- Se$_2$S (P2$_1$, no. 4), neutral antisite S on the Se sublattice (site 1 of 2), 48-atom cell: r2SCAN+D3(BJ) computed maximum gap around the Fermi energy 1.619 eV, computed electronic gap between occupied and empty levels 1.619 eV